Calculated properties

At the HSE06 ΔSCF on r2SCAN geometries level, an O atom (neighbours Ga at 1.93 Å (which has 4 O), In at 2.02 Å (5 O), In at 2.09 Å (5 O); 2.4 Å from the defect) at an O vacancy holding two H (charge 0; as two H on metals; the missing O was bonded to 2 In, 1 Ga and 1 Zn; nearest metals Ga at 2.2 Å, Zn at 2.2 Å, In at 2.2 Å, In at 2.3 Å and In at 3.6 Å) in amorphous multicomponent oxide with In, Ga and Zn cations in a mole ratio of 10:1:1 (remark: not checked against measurements; a learned potential made the glass) shows an O 1s core-level shift (CLS) from the mean O binding energy in the pristine film of -0.03 eV.
At the HSE06 ΔSCF level, an O atom (bonded to 2 Al at 1.70 to 1.81 Å with an angle of 156°; 4.7 Å from the defect's centre; 3.7 Å into the amorphous Al2O3 from the interface) at an O vacancy (charge 0; 5.2 Å into the amorphous Al2O3 from the interface) in a stack of amorphous InGa3Zn2O8 capped with amorphous Al2O3 (remark: atoms' shifts narrowly missed their lab check; one small model of the interface) shows an E_B(O 1s, with defect) − E_B(O 1s, same atom without defect) of -0.02 eV.
At the LAK ΔSCF on r2SCAN geometries level, an O atom (neighbours Zn at 1.96 Å (which has 4 O), In at 2.04 Å (4 O), In at 2.13 Å (6 O), Zn at 2.15 Å (3 O); 2.62 Å from the defect) at an O vacancy (charge 0; the missing O was bonded to 1 In, 1 Ga and 2 Zn; nearest metals Zn at 1.7 Å, Ga at 1.8 Å, Zn at 2.3 Å, In at 2.4 Å and Zn at 2.9 Å) in amorphous InGaZnO4 (cooled at 3 K/ps) (remark: not checked against measurements; a learned potential made the glass) shows an O 1s core-level shift (CLS) from the mean O binding energy in the pristine film of 0.25 eV.
At the r2SCAN ΔSCF on r2SCAN+rVV10 geometries level, an O atom (bonded to C and Al, and to Ti of the surface) of intact adsorbed AlMe2(OiPr) on bare, unpassivated (001) surface of the C54 polymorph of TiSi2 (coverage 0.64 per nm²) (remark: not checked against measurements; the thin slab distorts; the surface is metastable, as it has a lower form; a bond of the surface opens) shows a core-level O 1s binding-energy shift (relative to O bonded to C and Al in gaseous AlMe2(OiPr), after adding the adsorbate-free surface's work function) of -1.18 eV, an initial-state part of the O 1s shift (relative to O bonded to C and Al in gaseous AlMe2(OiPr), after adding the adsorbate-free surface's work function) of 1.30 eV and a final-state (screening) part of the O 1s shift (relative to O bonded to C and Al in gaseous AlMe2(OiPr), after adding the adsorbate-free surface's work function) of -2.48 eV.
According to HSE06 ΔSCF on r2SCAN geometries, an O atom (neighbours Ga at 1.82 Å (which has 4 O), Ga at 2.05 Å (5 O), In at 2.19 Å (5 O); 2.48 Å from the defect) at an O vacancy holding one H (charge -1; as H on metal; the missing O was bonded to 1 In and 2 Ga; nearest metals In at 1.5 Å, Ga at 1.7 Å, Ga at 2.7 Å, Ga at 3.5 Å and In at 3.7 Å) in amorphous InGaO_x (In/Ga = 1/1) (remark: not checked against measurements; a learned potential made the glass; metals trap two of the electrons, and in HSE06 such forms are almost never as stable as charge +1; without the cell's charged background, about 0.2 eV higher per unit of positive charge) has an O 1s core-level shift (CLS) from the mean O binding energy in the pristine film of -0.63 eV.
According to HSE06 ΔSCF, an O atom (bonded to 2 Si at 1.62 to 1.65 Å with an angle of 139°; 3.3 Å from the defect's centre; 0.6 Å into the amorphous SiO2 from the Si/SiO2 interface at the channel's lower face) at a Si dangling bond (backed by three Si, a centre of the Pb family) (charge 0; spin moment 1 μB; 0.9 Å into the Si from the Si/SiO2 interface at the channel's lower face) in a stack of HfO2/SiO2/(110) Si heterostructure (remark: atoms' shifts narrowly missed their lab check; one small model of the interface; the mean of any spin-split line) has an E_B(O 1s, with defect) − E_B(O 1s, same atom without defect) of 0.02 eV.
At the PBEsol ΔSCF on r2SCAN geometries level, a Zn substitutional on In next to a F substitutional on O (Zn_{In}–F_{O}) in bixbyite indium sesquioxide (charge 0, on the In site with 6 O at 2.13 to 2.23 Å, atom: O with 1 Zn at 2.04 Å and 3 In at 2.16 to 2.20 Å, 2.0 Å from the defect) (remark: such values missed their lab check) shows an O 1s core-level binding energy shift from the defect-free crystal of -0.26 eV.
According to LAK ΔSCF on r2SCAN geometries, a hydroxyl's O at interstitial H (charge -1; with two electrons trapped on metals) in amorphous multicomponent oxide with In, Ga and Zn cations in a mole ratio of 2:1:2 (remark: a learned potential made the glass; without the cell's charged background, about 0.2 eV higher per unit of positive charge; most sites may ionize in a larger cell; some sites aren't minima in HSE06; most sites include a lasting rearrangement of the glass; most sites are probably less stable than at charge +1) has an avg. ΔBE(O 1s) (16 sites, vs. mean O BE of the defect-free film) of 1.04 eV, a lowest of 16 site-resolved oxygen 1s binding-energy shifts, with the oxygen mean in the defect-free film taken as zero of 0.09 eV, an O 1s BE shift vs. the defect-free film's O mean (highest of 16 sites) of 1.86 eV, an O 1s XPS binding energy shift from the oxygen average of the defect-free film, mean of the 3 sites coordinated to 2 In and 1 Zn of 0.96 eV, an O 1s XPS binding energy shift from the oxygen average of the defect-free film, mean of the 3 sites coordinated to 1 In and 1 Zn of 0.45 eV and an O 1s XPS binding energy shift from the oxygen average of the defect-free film, mean of the 3 sites coordinated to 1 In and 2 Zn of 1.10 eV.
At the PBEsol ΔSCF on r2SCAN geometries level, a missing O atom next to a N antisite on the O site (v_{O}–N_{O}) in Si2N2O (disilicon dinitride oxide) (Cmc2_1) (charge -1, atom: O with 2 Si at 1.62 to 1.63 Å, 3.6 Å from the defect) (remark: such values missed their lab check) shows an O 1s core-level binding energy shift from the defect-free crystal of -0.64 eV.
According to HSE06 ΔSCF on r2SCAN geometries, an O atom (neighbours Ga at 1.88 Å (which has 4 O), Ga at 1.92 Å (4 O), Ga at 1.98 Å (4 O); 1.92 Å from the defect) at an O vacancy (charge +2; the missing O was bonded to 2 Ga and 2 Zn; nearest metals Ga at 1.8 Å, Ga at 2.4 Å, Zn at 2.5 Å, Zn at 2.8 Å and Zn at 2.8 Å) in amorphous Ga-Zn oxide (Ga:Zn = 1:1) (remark: not checked against measurements; a learned potential made the glass; includes a lasting rearrangement of the glass; without the cell's charged background, about 0.2 eV higher per unit of positive charge) has an O 1s core-level shift (CLS) from the mean O binding energy in the pristine film of 1.06 eV.
According to LAK ΔSCF on r2SCAN geometries, an O atom (neighbours Zn at 1.97 Å (which has 4 O), Zn at 1.98 Å (5 O), Zn at 2.07 Å (4 O), In at 2.16 Å (5 O); 2.86 Å from the defect) at an O vacancy (charge +2; the missing O was bonded to 2 In and 2 Zn; nearest metals In at 1.8 Å, Zn at 2.2 Å, Zn at 2.5 Å, In at 2.9 Å and Zn at 3.2 Å) in amorphous In-Zn oxide (In:Zn = 1:5) (remark: not checked against measurements; a learned potential made the glass; without the cell's charged background, about 0.2 eV higher per unit of positive charge) has an O 1s core-level shift (CLS) from the mean O binding energy in the pristine film of -0.24 eV.
At the HSE06 ΔSCF level, an O atom (bonded to 2 In at 2.03 to 2.21 Å and 1 Hf at 2.04 Å; 1.0 Å into the amorphous In2O3 from the interface) in a stack of amorphous HfO2 on amorphous In2O3 (remark: atoms' shifts narrowly missed their lab check; one small model of the interface) shows an O 1s core-electron binding energy shift (ΔCEBE), with the a-In2O3 interior average set to zero of -0.21 eV.
At the r2SCAN ΔSCF on r2SCAN+rVV10 geometries level, an O atom (in C4H13N2OZr; bonded to H and Zr, and to Zr of the surface) of the adsorbed product of the step O-Zr(NMe2)3* + H2O → O-Zr(NMe2)2(OH)* + HNMe2 (earlier: Zr(NMe2)4 binds at O-H and loses NMe2 as HNMe2) on hydroxylated monoclinic ZrO2(-111), with 4.5 bridging OH per nm² (coverage 0.75 per nm²) (remark: not checked against measurements; the product may have lower forms) shows a ΔE_B(O 1s) relative to O bound to 2 H in H2O(g) of -3.20 eV, an initial-state component of the O 1s binding energy shift with respect to O coordinated by 2 H atoms in gaseous H2O of 0.15 eV and a final-state term of ΔBE(O 1s) vs. gas-phase H2O (reference O bonded to 2 H) of -3.35 eV.
At the LAK ΔSCF on r2SCAN geometries level, an O atom (neighbours Ga at 1.87 Å (which has 4 O), Zn at 2.01 Å (4 O), Ga at 2.15 Å (5 O), In at 2.22 Å (5 O)) in amorphous multicomponent oxide with In, Ga and Zn cations in a mole ratio of 1:1:2 (defect-free, quenched sample 3) (remark: not checked against measurements; a learned potential made the glass) shows an O 1s core-level shift (CLS) from the mean O binding energy in the pristine film of 0.40 eV.
At the HSE06 ΔSCF level, an O atom (bonded to 2 Ga at 1.83 to 1.91 Å and 1 Zn at 2.08 Å; 1.0 Å into the amorphous InGaZnO4 from the interface) in a stack of amorphous InGaZnO4 capped with amorphous Al2O3 (remark: atoms' shifts narrowly missed their lab check; one small model of the interface) shows an O 1s core-electron binding energy shift (ΔCEBE), with the a-InGaZnO4 interior average set to zero of 0.40 eV.
At the PBEsol ΔSCF on r2SCAN+rVV10 geometries level, an O atom (in C7H7O; bonded to C, and to Si of the surface) of reacted benzaldehyde (turned into C7H7O (with H from the slab, on Si)) on Si0.5Ge0.5(100)-(2×1), with one H on each dimer atom (coverage 0.82 per nm²) (remark: not checked against measurements; one random arrangement of the alloy; other products may be lower) shows a core-level O 1s binding-energy shift (relative to O bonded to C in gaseous benzaldehyde) of -1.02 eV.
According to PBEsol ΔSCF on HSE06 geometries, an O atom (bonded to 1 Si at 1.63 Å and 1 Al at 1.73 Å with an angle of 161°; 3.3 Å from the defect's centre; 1.2 Å into the amorphous Al2O3 from the interface) at a Si dangling bond (backed by three Si) (charge -1; 0.2 Å into the Si from the interface) in a stack of Al2O3/Si(001) interface (remark: atoms' shifts narrowly missed their lab check; one small model of the interface) has an E_B(O 1s, with defect) − E_B(O 1s, same atom without defect) of -0.45 eV, an initial-state part of the defect-induced O 1s BE shift (same atom, with vs. without the defect) of -0.43 eV and a core-hole screening contribution to the O 1s shift with respect to the same atom in the absence of the defect of -0.02 eV.
At the PBEsol ΔSCF on r2SCAN geometries level, an O atom (bonded to 3 Al at 1.74 to 1.82 Å; 3.9 Å into the amorphous Al2O3 from the electrode's outer plane) in a stack of amorphous Al2O3 between TiN(001) electrodes (remark: atoms' shifts narrowly missed their lab check; one small model of the interface; the stack has a lower, rebuilt form; the shift's zero is unsure by a few tenths of an eV) shows an E_B − ⟨E_B⟩ for O 1s (average taken in amorphous Al2O3, 3–5.5 Å from the metal) of 0.00 eV, an initial-state contribution to the O 1s core-level shift relative to the mean line in the amorphous Al2O3 at 3 to 5.5 Å from the metal of -0.12 eV and a final-state term of ΔE_B(O 1s) relative to the mean line 3–5.5 Å from the metal in a-Al2O3 of 0.12 eV.
At the PBEsol ΔSCF on r2SCAN geometries level, O on N's site next to P on Si's site in beta-Si3N4 (P63/m) (charge -2, on the N site with 3 Si at 1.73 Å, atom: O with 2 Si at 1.63 Å, part of the defect) (remark: such values missed their lab check) shows an O 1s binding energy minus that of oxygen substituting for nitrogen in charge state +1 of -3.25 eV.
At the PBEsol ΔSCF on HSE06 geometries level, an O atom (bonded to 3 Hf at 2.08 to 2.13 Å; 2.1 Å from the defect's centre; 5.2 Å into the amorphous HfO2 from the interface) at an O vacancy (charge +2; 5.5 Å into the amorphous HfO2 from the interface) in a stack of amorphous HfO2 on amorphous SiO2 (remark: atoms' shifts narrowly missed their lab check; one small model of the interface) shows an E_B(O 1s, with defect) − E_B(O 1s, same atom without defect) of 0.46 eV, an initial-state part of the defect-induced O 1s BE shift (same atom, with vs. without the defect) of 0.58 eV and a core-hole screening contribution to the O 1s shift with respect to the same atom in the absence of the defect of -0.12 eV.
According to PBEsol ΔSCF on r2SCAN+rVV10 geometries, an O atom (bonded to C) of intact adsorbed Co(CO)3(NO) on bare RuAl(110) surface (coverage 1.00 per nm²) (remark: not checked against measurements; at best metastable, as a reacted form is lower; a charge-transfer final state, so the main line may lie higher) has an O 1s core-electron binding energy shift (ΔCEBE) relative to O bound to C in an isolated Co(CO)3(NO) molecule once the adsorbate-free substrate's work function is added of -2.79 eV.
According to r2SCAN ΔSCF on HSE06+D3(BJ) geometries, an O atom (bonded to 2 Hf at 1.92 to 1.97 Å with an angle of 136°; 6.6 Å into the amorphous HfO2 from the interface) in a stack of a-HfO2 on monolayer MoS2 (remark: atoms' shifts narrowly missed their lab check; one small model of the interface) has an O 1s core-electron binding energy shift (ΔCEBE), with the a-HfO2 interior average set to zero of -0.49 eV.
According to PBEsol ΔSCF on r2SCAN geometries, a Sc substitutional on Si (Sc_{Si}) in low quartz (silicon dioxide) (charge -1, atom: O with 1 Si at 1.58 Å and 1 Sc at 1.95 Å, 1.9 Å from the defect) (remark: such values missed their lab check) has an O 1s core-level binding energy shift from the defect-free crystal of -2.72 eV.
At the r2SCAN ΔSCF level, an O atom (bonded to 4 Hf at 2.12 to 2.25 Å; 5.2 Å into the amorphous HfO2 from the electrode's outer plane) in a stack of Pt(111)/a-HfO2/Pt(111) (remark: atoms' shifts narrowly missed their lab check; one small model of the interface; the stack has a lower, rebuilt form; the shift's zero is unsure by a few tenths of an eV) shows an E_B − ⟨E_B⟩ for O 1s (average taken in amorphous HfO2, 3–5.5 Å from the metal) of -0.29 eV.